Computed values

Calculations on the aqueous conversion of [Bi(C2HO4)(H2O)6]²⁺ (dodecahedral, singlet, ligand bound by 2 carboxyl O, protonated at carboxyl O) to [Bi(C2HO4)(H2O)7]²⁺ (dodecahedral, singlet, ligand bound by 1 carboxyl O, protonated at carboxyl O) (balanced by liquid water; ligand, in any protonation state: oxalate) with ωB97M-V/SMD//B3LYP-D4 with no outer waters (remark: not checked against measurements) yield a standard Gibbs energy change at 25 °C of 21.7 kJ/mol.
With PBE0-D3(BJ)/SMD//B3LYP-D4 with no outer waters, we obtain for the aqueous conversion of [Mn(C2H4NO2)(OH)(H2O)3] (distorted octahedral, sextet, ligand bound by 1 amine N and 1 carboxyl O) to [Mn(C2H4NO2)(OH)(H2O)] (tetrahedral, sextet, ligand bound by 1 amine N and 1 carboxyl O) (balanced by liquid water; ligand, in any protonation state: glycinate) (remark: not checked against measurements) a standard Gibbs energy change at 25 °C of -3.7 kJ/mol.
With LC-ωPBE-D3(BJ)/SMD//B3LYP-D4 with no outer waters, we obtain for the aqueous conversion of [Fe(C7H5O2)(H2O)5]²⁺ (octahedral, sextet, ligand bound by 1 carboxyl O) to [Fe(C7H5O2)(H2O)4]²⁺ (octahedral, sextet, ligand bound by 2 carboxyl O) (balanced by liquid water; ligand, in any protonation state: benzoate) (remark: not checked against measurements) a standard Gibbs energy change at 25 °C of 8.6 kJ/mol.
With ωB97M-V/SMD//B3LYP-D4 with no outer waters, we obtain for the aqueous conversion of [MnBr(H2O)5]⁺ (octahedral, sextet) to [MnBr(H2O)4]⁺ (trigonal bipyramidal, sextet) (balanced by liquid water) (remark: not checked against measurements) a standard Gibbs energy change at 25 °C of 12.4 kJ/mol.